Simulation summary

| formula | system | functional | remark | initial-state part of the Hf 4f shift (relative to the same atom without the defect) [eV] |
|---|---|---|---|---|
| monoclinic HfO2(001) slab supported on non-crystalline SiO2 | Hf atom (bonded to 6 O at 2.02 to 2.24 Å; 2.1 Å from the defect's centre; 4.0 Å into the monoclinic HfO2 from the interface) at an O vacancy (charge -1; spin moment 1 μB; 2.5 Å into the monoclinic HfO2 from the interface) in a stack | PBEsol ΔSCF on HSE06 geometries | atoms' shifts narrowly missed their lab check; one small model of the interface; the frozen core made Hf's shifts 21% too large in test molecules | -0.71 |